Calculated properties

According to r2SCAN molecular dynamics, one impact of a neutral 25 eV Ar atom on alpha-cristobalite SiO2 (101) (chlorine coverage: 4.9 atoms/nm²) (incident along the normal, on a line that passes 1.52 Å from Cl 1.5 Å above the top and 1.48 Å from Si 0.5 Å below the top, slab at 0 K, depths below the host's highest atom, negative above it) (remark: one trajectory, not a mean) has a depth coordinate of the projectile at time 34 fs of -1.64 angstrom, a depth coordinate of the projectile at time 42 fs of -1.06 angstrom, a depth coordinate of the projectile at time 58.5 fs of 0.06 angstrom, a depth coordinate of the projectile at time 83.8 fs of 1.29 angstrom, a depth coordinate of the projectile at time 115.4 fs of 2.58 angstrom and a depth coordinate of the projectile at time 198.5 fs of 2.62 angstrom.